- rutile TiO2 in P42/mnm, vacancy of Ti, charge 0, spin 1, about C1 symmetry, nucleus: Ti with 6 O at 1.80 to 2.06 Å, 4.04 Å from the atom with the most spin: PBEsol on HSE06 geometries (remark: the state is in doubt; the sign means little, as η is near 1) quadrupole coupling eQVzz/h of ⁴⁷Ti -23.6 MHz